DFT results

zirconium aluminum germanide (ZrAl2Ge) (I4/mmm, No. 139) by PET-OMAD-S (machine-learned potential) (remark: without LO-TO splitting) → highest phonon wavenumber at q = 0 (without LO–TO splitting) 314 1/cm
Mg2ZnSSeTe (C2, No. 5) by optB88-vdW (remark: doubtful) → mh* (harmonic average over directions) 0.654 m₀
intermetallic SrZn2 (P6/mmm, No. 191) by DFT-PBEsol → ρ0λ within the basal plane 9.681 10⁻¹⁶ Ω m², c-axis resistivity scaling figure of merit (ρ0λ) 11.75 10⁻¹⁶ Ω m²
intermetallic MnCo4Cd2In (Pmmm, No. 47) by DFT (r2SCAN) → DOS near EF (about ±0.2 eV) 0.477 states/eV per atom, near-EF spin polarization -31.58 %, largest on-site spin moment 3.668 μB
Cs2HfBr6 (P-3m1) by DFT-PBEsol → E − E(Fm-3m) 18.38 meV per atom
Tl3InP2Sb2 (C2, No. 5) by DFT-PBEsol → lowest Γ-point phonon frequency excluding acoustic modes (imaginary reported as negative) 27.36 1/cm
β-Sn (I41/amd, No. 141), +3% [110] uniaxial strain, lateral dimensions fixed by DFT (r2SCAN) → DOS near EF (about ±0.2 eV) 0.464 states/eV per atom, avg. Fermi velocity vF 13.06 10⁵ m/s, isotropically averaged Drude plasma energy 8.887 eV, orientation-averaged ρλ product 8.876 10⁻¹⁶ Ω m², strain-induced change in total energy 6.399 meV per atom, σ (uniaxial, tension positive) 2.350 GPa
SnGeSi6 (Pmm2, No. 25), external pressure of 1 GPa by DFT (r2SCAN) → volume per atom 21.8 Å^3/atom
intermetallic Mn2GaBi3 (P-4m2, No. 115) by hybrid DFT (HSE06) → volume per atom 24.4 Å^3/atom
Ga2TeS (P-3m1, No. 164), [1-100], [0001] shear strain component = +6.75% by r²SCAN+D3(BJ) (remark: without LO-TO splitting) → highest phonon wavenumber at q = 0 (without LO–TO splitting) 314 1/cm
lead germanide (PbGe5) (P63mc, No. 186) by hybrid DFT (HSE06) (remark: doubtful: it includes the strain energy of another functional's geometry) → ΔEf 0.17 eV per atom
intermetallic Nb2Co (I4/mmm, No. 139) by WC → theoretical E_gap 0.00 eV
MnSeTe (P3m1) by rVV10 (remark: without LO-TO splitting) → highest phonon wavenumber at q = 0 (without LO–TO splitting) 240 1/cm
intermetallic Ti2AgCuAl2 (P-6m2, No. 187) by hybrid DFT (HSE06) → volume per atom 15.6 Å^3/atom
Pb2Sn2SeTe3 (R3m), -1% biaxial strain in the (0001) plane by PBEsol0 → theoretical minimum direct band gap 1.007 eV, strain-induced change in total energy 1.505 meV per atom, direction-averaged in-plane stress σip (positive for tension) -0.747 GPa
BaCu2SiS4 (I-42m, No. 121), in the SrCu2SiS4 lattice by DFT (r2SCAN) → average nearest-neighbor distance 2.291 Å, average Ba-site bond length (4 nearest neighbors) 2.998 Å
intermetallic Cu3Ir4Sn2 (P-3m1, No. 164) by MACE-MPA-0 (machine-learned potential) → elastic stiffness c11 308.1 GPa, elastic stiffness c12 180.7 GPa, elastic stiffness c13 147.0 GPa, elastic stiffness c33 302.8 GPa, elastic stiffness c44 23.22 GPa
strontium gallium silicide (SrGa2Si2) (P-3m1, No. 164) by hybrid DFT (HSE06) (remark: without LO-TO splitting) → highest phonon wavenumber at q = 0 (without LO–TO splitting) 323 1/cm
intermetallic MgScZnNi (F-43m, No. 216) by SOGGA → ΔEf -0.27 eV per atom
La2SbTe (R-3m, No. 166) by DFT (LDA) → DOS near EF (about ±0.2 eV) 0.454 states/eV per atom, avg. Fermi velocity vF 5.942 10⁵ m/s
FeAuNi (I4mm) by DFT (r2SCAN) → lowest Γ-point phonon frequency excluding acoustic modes (imaginary reported as negative) 103.5 1/cm
sodium tantalum bismuth oxide (Na2TaBiO6) (R3, No. 146), biaxial ε∥ = +1.6%, (0001) plane by DFT (r2SCAN) → lattice parameter a 5.661 Å, unit-cell parameter c 13.64 Å, calculated density 7.002 g/cc, average nearest-neighbor distance 2.075 Å, shortest Bi–neighbor distance in the first coordination shell 2.098 Å, longest Bi bond length in the first coordination shell 2.098 Å
InRh2NiC (P4/mmm) by LDA (VWN) → DOS near EF (about ±0.2 eV) 0.686 states/eV per atom
potassium aluminum telluride (KAlTe2) (C2, No. 5) by WC → electron effective mass m* 0.75 m₀